formula; symmetry; case; method; result; experiment
wurtzite beryllia; No. 186; -; HSE06 hybrid DFT; "highest vibration at Γ, without the longitudinal shift, in HSE06 898 cm⁻¹; strength of the strongest infrared line in HSE06 1106 km/mol per formula unit; strength per volume of all the infrared lines in HSE06 124.57 km/mol per Å³; share of the strongest infrared line in the strength of all, in HSE06 65 %; frequency of the strongest infrared line in HSE06 742 cm⁻¹"; highest zone-centre phonon 1097 cm⁻¹ (bromellite, Raman)
ZrAl4C4; No. 164; -; r2SCAN meta-GGA; "shear modulus 138 GPa; Young's modulus 332 GPa"; -
AgIn3P2Te2; No. 115; temperature: 300; DFT (PBEsol); "share of the heat-carrying phonons' scattering that is by four-phonon collisions at 300 K by the Boltzmann equation in PBEsol 27.1 %; free path beyond which half of the heat is carried at 300 K by the Boltzmann equation in PBEsol 21.5 nm"; -
CuZn2AlSe4; No. 82; -; HSE06 hybrid DFT; theoretical band gap 2.20 eV; -
Zr5Al2C3; No. 166; -; isotropic Eliashberg theory in r2SCAN; superconducting temperature by isotropic Eliashberg theory 0.0 K; -
KNaO; No. 129; -; G0W0 with the Bethe-Salpeter equation (from r2SCAN); "energy of the lowest direct exciton by G0W0 and the Bethe-Salpeter equation 4.36 eV; theoretical binding energy of the exciton that the optical gap counts 0.58 eV"; -
CaPtTeO6; No. 149; temperature: 300, mass of: Ca, mass: 138.9; Boltzmann equation in r2SCAN, with Ca's mass set to 138.9; "mean lattice thermal conductivity at 300 K by the Boltzmann equation in r2SCAN, with one element's mass changed 11.66 W/(m K); lattice thermal conductivity in its best direction at 300 K by the Boltzmann equation in r2SCAN, with one element's mass changed 14.65 W/(m K); lattice thermal conductivity in its worst direction at 300 K by the Boltzmann equation in r2SCAN, with one element's mass changed 5.66 W/(m K); ratio of the best direction's lattice thermal conductivity to the worst's at 300 K by the Boltzmann equation in r2SCAN, with one element's mass changed 2.59; mean lattice thermal conductivity with one isotope of each element at 300 K by the Boltzmann equation in r2SCAN, with one element's mass changed 11.97 W/(m K); mean width of the phonons, as a share of their frequency, at 300 K by the Boltzmann equation in r2SCAN, with one element's mass changed 0.61 %"; -
Mg3Hg2Se5; No. 5; -; r2SCANh; formation energy -1.01 eV/atom; -